First-principles data

With transition-state theory on rev-vdW-DF2//r2SCAN+rVV10, we obtain for the reaction SiH3(nBu) → C4H11Si* + H* (by C-H scission; SiH3(nBu) = butylsilane) on bare Cu(111) slab (0.88 nm² cell, gas at 10 Pa) (remark: this method missed its lab check on sticking probabilities; with estimated vibrations) a log10 of the rate constant of the reaction from the adsorbed state in s⁻¹ (250 °C) of 1.4.
Calculations on an O atom (bonded to 1 Ga and 2 Zn; to 1 In, 1 Ga and 2 Zn without the defect; 2.67 Å from the defect) at an O vacancy (charge +2; the missing O was bonded to 1 In, 1 Ga and 1 Zn; nearest metals In at 2.2 Å, Zn at 2.3 Å, Ga at 2.8 Å, Zn at 3.1 Å and Zn at 3.4 Å) in amorphous In-Ga-Zn-O (In:Ga:Zn = 1:1:4) with r²SCAN (remark: not checked against measurements; a learned potential made the glass; without the cell's charged background, about 0.2 eV higher per unit of positive charge; with the core hole its sign may differ) yield an initial-state O 1s binding-energy shift (relative to its element's mean in the defect-free film) of 0.42 eV and an initial-state O 1s binding-energy shift (relative to the same atom without the defect) of 0.21 eV.
Calculations on the reaction Mo(CO)6 → Mo(CO)5* + CO* at a full inhibitor layer of 1,2,4-triazole (bound by triazole → C2H3N3*; 2.6 per nm²) on bare Mo(110) slab (1.54 nm² cell, gas at 10 Pa) with transition-state theory on optB88-vdW//r2SCAN+rVV10 (remark: not checked against measurements; from a constrained structure, not a true saddle; the inhibitors move aside, over an unknown barrier; the top may be a constrained point on the way into the layer; with estimated vibrations) yield a Arrhenius activation energy of the reaction from the adsorbed state (250 °C) of 0.21 eV, a log10 of the rate constant of the reaction from the adsorbed state in s⁻¹ (250 °C) of 8.8 and a log10 of the reaction probability per collision (250 °C) of -2.9.
With CCSD(T)//ωB97X-D3(BJ), we obtain for the process AlHI(g) + e⁻ → AlI(g) + H⁺(g) + 2e⁻ (remark: not checked against measurements) a thermochemical threshold energy at 0 K of 15.15 eV.
Calculations on BuPO3H2 adsorbed on W(110), with half a layer of O in threefold hollows (2×1) (coverage 0.59 per nm², intact) with r2SCAN+rVV10 yield a deformation energy of the surface of 0.19 eV, a deformation energy of the adsorbate of 0.55 eV, an interaction energy of the deformed adsorbate and surface of -2.95 eV and a nonlocal dispersion term of the adsorption energy of -0.71 eV.
Calculations on an In atom (bonded to 5 O at 2.05 to 2.37 Å) in amorphous In-Ga-Zn-O (In:Ga:Zn = 2:2:1) (defect-free, quenched sample 4) with HSE06 on r2SCAN geometries (remark: such values missed their lab check, which had only other elements; a learned potential made the glass; the sign means little, as η is near 1) yield a quadrupole coupling C_Q of ¹¹⁵In of -214 MHz.
Calculations on the gas-phase reaction MoF4(OH) → MoF4 + OH with PBE0-D3(BJ) (remark: not checked against measurements) yield a bond dissociation enthalpy at 298 K of 323.6 kJ/mol and a reaction entropy at 298 K and 1 bar of 160 J/(mol K).
Calculations on a random distribution of interstitial nitrogen in RuAl (Pm-3m) (11.8 per 100 lattice sites, atoms at rest, averaged over directions) with r2SCAN + Kubo-Greenwood on PBEsol geometries (remark: not checked against measurements) yield a residual resistivity of 91.8 μΩ cm and a residual resistivity per defect concentration of 7.8 μΩ cm per % of sites.
Calculations on Si_Sn defect in a free-standing 1T-SnSe2 monolayer with r2SCAN+rVV10 with spin–orbit coupling (remark: one charge is never the lowest in HSE06 (negative U); such values missed their lab check) yield a transition level above valence band (+2/+1) of -0.03 eV, a transition level below conduction band (+2/+1) of 1.11 eV, a transition level relative to the vacuum level (+2/+1) of -6.32 eV, a transition level above valence band (+1/0) of -0.45 eV, a transition level below conduction band (+1/0) of 1.53 eV and a transition level relative to the vacuum level (+1/0) of -6.74 eV.
Calculations on H_{i} migration in Pd (Fm-3m) (no tunneling) with RPBE + harmonic transition-state theory on rescaled r2SCAN geometries and vibrations (remark: the same calculation in r2SCAN missed its lab check on activation energies; run without spin, though r2SCAN would give the crystal moments) yield a log10 of the diffusivity in m²/s (100 °C) of -10.0, a log10 of the diffusivity in m²/s (400 °C) of -8.7, a log10 of the diffusivity in m²/s (800 °C) of -8.2, an activation energy of diffusion (Arrhenius slope at 400 °C) of 0.19 eV and a log10 of the diffusion prefactor D0 in m²/s (400 °C) of -7.3.
Calculations on gaseous SiH(CF3)⁺ (doublet, cation of: hydrido(trifluoromethyl)silicon) with ωB97X-D3(BJ) yield a Hirshfeld charge on the Si atom of 0.82 e, a Hirshfeld charge on the H atom of 0.04 e, a Hirshfeld charge on the trifluoromethyl ligand of 0.14 e, a Hirshfeld spin population on the Si atom of 0.72, a Hirshfeld spin population on the H atom of 0.08 and a Hirshfeld spin population on the trifluoromethyl ligand of 0.20.
With HSE, we obtain for an Ir dopant on an Al site in w-AlN a distance from the Ir atom to its nearest neighbour, N (charge +2) of 1.91 Å, a displacement of the Ir atom from the lattice site (charge +2) of 0.19 Å, a distance from the Ir atom to its nearest neighbour, N (charge +1) of 1.97 Å, a displacement of the Ir atom from the lattice site (charge +1) of 0.21 Å, a distance from the Ir atom to its nearest neighbour, N (charge 0) of 2.06 Å and a displacement of the Ir atom from the lattice site (charge 0) of 0.15 Å.
With r²SCAN, we obtain for an adatom of tantalum on the CuAl2-type Ta2Si(110) surface terminated by both Si and Ta atoms (ideal cut, lowest-energy termination) (remark: this method missed its lab check on pure metals' adatoms; its lowest form is Ta on Si's site plus Si adatom; this ideal face wouldn't be stable in equilibrium) a migration barrier (along [001]) of 2.19 eV, an activation energy of diffusion, formation plus migration (along [001], stoichiometric crystal at 300 °C) of 3.67 eV, a saddle-point energy relative to the unreconstructed defect (along [001]) of 1.95 eV, a migration barrier (across [001]) of 2.19 eV, an activation energy of diffusion, formation plus migration (across [001], stoichiometric crystal at 300 °C) of 3.67 eV and a saddle-point energy relative to the unreconstructed defect (across [001]) of 1.95 eV.
Calculations on the gas-phase dissociative ionization e⁻ + EtCOMe → CH3CH2C(O)CH2⁺ (rearranged) + H + 2 e⁻ (parent molecule: 2-butanone) with B2GP-PLYP-D3(BJ)//ωB97X-D3(BJ) (remark: this method's mean absolute error is over its lab check's limit) yield a thermochemical threshold energy at 0 K of 10.59 eV.
Calculations on a Zn atom (bonded to 4 O at 1.93 to 2.10 Å) in amorphous In-Ga-Zn-O (In:Ga:Zn = 2:1:3) (defect-free, quenched sample 2) with r²SCAN (remark: such values missed their lab check; a learned potential made the glass; the sign means little, as η is near 1) yield a quadrupole coupling C_Q of ⁶⁷Zn of -18.7 MHz and a field-gradient asymmetry η of 0.94.
With ωB97M-V//ωB97X-D3(BJ), we obtain for the product complex of the gas-phase protolysis Ir(acac)3 + HCl → Ir(acac)2Cl + Hacac (singlet; Hacac: acetylacetone (enol), acac: acetylacetonate) (remark: not checked against measurements) an enthalpy at 298 K relative to the separated reactants of -32.1 kJ/mol.
Calculations on an O atom (bonded to 3 In; to 3 In and 1 Ga without the defect; 2.63 Å from the defect) at an O vacancy holding one H (charge -1; as H on metal; the missing O was bonded to 2 In and 2 Zn; nearest metals In at 2.2 Å, In at 2.2 Å, Zn at 2.5 Å, Zn at 2.9 Å and Zn at 3.0 Å) in amorphous In-Ga-Zn-O (In:Ga:Zn = 2:1:2) with r²SCAN (remark: such values missed their lab check; a learned potential made the glass; it may ionize in a larger cell; metals trap two of the electrons, and in HSE06 such forms are almost never as stable as charge +1; includes a lasting rearrangement of the glass; the sign means little, as η is near 1) yield a quadrupole coupling C_Q of ¹⁷O of 3.18 MHz and a field-gradient asymmetry η of 0.99.
Calculations on chlorine incorporated in place of oxygen in an amorphous oxide of In, Ga and Zn in the atomic ratio 10:1:1 with HISS (remark: a learned potential made the glass; not checked against measurements; the sites that gave a value needn't be typical) yield a standard deviation over sites of the reaction energy of filling the O vacancy (from ½Cl2, charge 0 when empty and +1 when filled, Fermi level at the conduction band minimum) of 1.08 eV and a standard deviation over sites of the reaction energy of filling the O vacancy (from ½Cl2, charge +2 when empty and +1 when filled, Fermi level at the conduction band minimum) of 0.19 eV.
Calculations on the etch step (*Si)SiF3 + HF(g) + HF(g) → *SiH + HF(g) + SiF4(g) (HF breaking the last Si-Si back bond, with a second HF as the proton's relay; once the site has reacted with 2 HF) on Si(111), with one H on each top Si atom (1.15 nm² cell) with ωB97M-V//r2SCAN+rVV10 with a CCSD(T) cluster correction (remark: not checked against measurements) yield a co-adsorption energy of both molecules before reaction (negative if bound) of -0.58 eV, a reaction energy (from the separated reactants to the separated products) of -1.78 eV, a reaction energy (from the separated reactants to the adsorbed products, before desorption) of -2.25 eV and a desorption energy of both gaseous products of 0.47 eV.
With r²SCAN, we obtain for a pair made of a N dopant on an O site and an O vacancy defect in cubic Sc2O3 (charge -1) (remark: such values missed their lab check, which had only other elements) an initial-state Sc 2p binding-energy shift from the perfect crystal (one atom 1.6 Å from the defect's centre) of -0.76 eV, an initial-state Sc 2p binding-energy shift from the perfect crystal (one atom 1.7 Å from the defect's centre) of -1.06 eV, an initial-state Sc 2p binding-energy shift from the perfect crystal (one atom 2.8 Å from the defect's centre) of -0.66 eV, an initial-state Sc 2p binding-energy shift from the perfect crystal (one atom 3.0 Å from the defect's centre, the lower in value of 2 sorts there) of -0.68 eV, an initial-state Sc 2p binding-energy shift from the perfect crystal (one atom 3.0 Å from the defect's centre, the higher in value of 2 sorts there) of -0.59 eV and an initial-state Sc 2p binding-energy shift from the perfect crystal (one atom 3.2 Å from the defect's centre) of -0.42 eV.
With TASK, we obtain for an N dangling bond with three Ga back bonds close to the interface of Al2O3 on (0001) GaN (1.2 Å into the GaN from interface 2, the N face, (000-1), of GaN against Al2O3) (remark: one site in one model; shallow levels aren't counted) a stable charge with the Fermi level at the VBM of GaN of 0.00 e and a stable charge with the Fermi level at the CBM of GaN of -1 e.
Calculations on [Bi(HO2)(OH)(H2O)3]⁺(aq) (roughly square pyramidal, singlet, ligand bound by 1 O, protonated at O; ligand, in any protonation state: peroxide) with B3LYP-D4/C-PCM with no outer waters yield a bond length from Bi to the ligand's O of 2.206 Å, a bond length from Bi to hydroxide of 2.118 Å, a shortest bond length from Bi to water of 2.469 Å and a longest bond length from Bi to water of 2.655 Å.
With RPBE//rev-vdW-DF2, we obtain for the dissociation of adsorbed Ir(acac)3 into adsorbed Ir(acac)2 and adsorbed acac on Ir(211) (acac: acetylacetonate) (remark: DFT didn't follow the whole path) an activation barrier from the adsorbed reactant of 1.51 eV and an energy of the transition state relative to the gas-phase reactant of 1.17 eV.
Calculations on Ru_{i} migration in Nb4N3 (I4/mmm) with PBEsol on r2SCAN geometries (remark: not checked against measurements) yield a migration barrier (in all three dimensions) of 3.57 eV and a solution energy at the highest saddle (against bulk Ru) of 8.86 eV.